compound; space group; case; functional; result
Al11 N1 O15; P1; electron transport; r²SCAN+SOC; "absolute Seebeck coefficient S(T = 600 K) at doping level N = 1e+18 cm⁻³ -464 uV/K; absolute Seebeck coefficient S(T = 600 K) at doping level N = 1e+19 cm⁻³ -270 uV/K; absolute Seebeck coefficient S(T = 600 K) at doping level N = 1e+20 cm⁻³ -104 uV/K"
La2SiO4(CO3); P-1; at 300 K; r2SCAN; "frequency ω at which the normalized cumulative κ_L of 100 nm grains reaches 50% 68 cm^-1; frequency ω at which the normalized cumulative κ_L of 100 nm grains reaches 90% 278 cm^-1"
F1 La1 Te1; P6_3/mmc; T = 600 K; r2SCAN; "lattice thermal conductivity κ_L in the a direction 2.0 W/(m·K); κ_lat (b axis) 2.0 W/(m·K); κ_lat (c axis) 2.4 W/(m·K)"
FeSiF6; P-1; -; r²SCAN+U; "closest Si–F contact distance 1.69 Å; closest Fe–F contact distance 2.05 Å"